DFT results

formula  symmetry  case  method  remark  result  experiment
Pca2_1 Hf0.5Zr0.5O2:Y with 6.25% Y on the cation sublattice and 1.56% compensating plus 1.56% uncompensated V_O on the O sublattice  -  fully relaxed, one Hf15Zr15Y2O62 SQS, uniform shift-across (SA) switching path through Pbcm, O passing through the cation planes  DFT (r2SCAN)  the same calculation in r2SCAN+rVV10 missed its lab check; real films switch at far lower fields  ideal coercive field from the steepest point of the switching energy profile, forward 17.1 MV/cm; backward intrinsic coercive field (maximum-slope estimate from the switching path) 16.5 MV/cm  -
3C-carborundum  F-43m  iron replacing silicon  hybrid DFT (HSE06)  this method missed its lab check on levels  zero-phonon line for electron capture in charge state 0 1.22 eV; reorganization energy for electron capture by the q = 0 defect 0.28 eV; mean phonon energy Eph for capture of an electron by the 0 charge state 87 meV; HR factor S, lower limit (e⁻ capture, charge state 0) 3.2; classical nonradiative multiphonon (NMP) barrier for electron capture in charge state 0 0.79 eV; peak emission energy Eem for electron capture at charge 0 (if radiative) 0.94 eV  -
magnesium- and vanadium-codoped wurtzite AlN, with 4.17% and 2.08% of cation sites occupied, respectively  -  stress-free, Al45Mg2VN48 SQS supercell, one configuration, monodomain  hybrid DFT (HSE06)  not checked against measurements  piezoelectric tensor component e33 1.56 C/m2; piezoelectric tensor component e31 -0.58 C/m2; piezoelectric tensor component e15 -0.30 C/m2; effective e31 of a clamped film -1.07 C/m2  -
monoclinic zirconium(IV) oxide  P2_1/c  ruthenium replacing zirconium, N↑ − N↓ equivalent to 1 μB at q = -1 and 0 μB at q = -2  DD-r²SCAN  the host also self-traps holes; such values missed their lab check  emission FWHM at 0 K for hole capture in charge state -2 0.53 eV  -
gaseous 1-C6H12  -  name: 1-hexene  B2GP-PLYP-D3(BJ)//ωB97X-D3(BJ)  -  first vertical ionization energy 9.57 eV; IE_ad 9.15 eV  -
titanium (Ti)  P6_3/mmc  (01-14)-oriented surface, unreconstructed (0001) vicinal  LDA on rescaled PBEsol geometries  not checked against measurements  vacuum work function 3.9 eV  Ti (hcp, P63/mmc): work function = 4.33 eV
C_i near the SiO2/4H-SiC interface, polar (0001) and (000-1) faces  -  Si face ((0001)) of 4H-SiC under SiO2, 0.5 Å into the 4H-SiC from interface 1, q = +2: bonded to 2 C + 1 Si, q = -2: bonded to 1 C + 3 Si  HISS  one site in one model; a lower state of another sort isn't counted; the same calculation in HSE06 missed its lab check  (0/-1) charge transition level above the VBM of 4H-SiC 2.83 eV  -
heavily magnesium-doped GaAs (F-43m, 1.4×10²¹ dopant atoms/cm³ on 6.25% of the gallium sites)  -  neutral dopants arranged periodically, fixed undoped r2SCAN cell, without spin-orbit interaction  LAK on r²SCAN geometries  not checked against measurements  doping-induced valence band edge shift (aligned at the host cores) 0.092 eV; band-unfolding weight of the VBM state 97 %; proportion of the VBM wavefunction residing on Mg 0.8 %; conduction-band shift ΔEc relative to the undoped crystal, aligned at the host cores 0.161 eV; Bloch character retained by the conduction band edge 90 %; proportion of the CBM wavefunction residing on Mg 0.3 %  -
3R-moly disulfide  -  hydrogen replacing sulfur, site 3a, first coordination shell 3 × Mo, average site–Mo distance 2.40 Å  hybrid DFT (HSE06)  a charge may not be stable; this method missed its lab check  q_max (stable charge states) 1 e  -
AlBrCl2/Al3Sc(111) with mixed Al/Sc termination  -  -  detailed balance with unit sticking on r²SCAN+rVV10//rev-vdW-DF2  the same calculation in rev-vdW-DF2 missed its lab check on binding energies  log10 k_des (s⁻¹) at 200 °C -4.2; log10 k_des (s⁻¹) at 300 °C -0.7; log10 k_des (s⁻¹) at 400 °C 1.8  -
Al(N(CH3)2)F* → Al(N(CH3)2)* + F* on Al-terminated RuAl(100)  -  -  r²SCAN+rVV10//rev-vdW-DF2  this method puts whole depositions too far uphill  energy of reaction with all species adsorbed separately 0.55 eV  -
CH3NCH2* → CH3NCH* + H* on the Si-terminated CoSi2(111) surface  -  -  RPBE//rev-vdW-DF2  not checked against measurements  energy of reaction with all species adsorbed separately -0.24 eV  -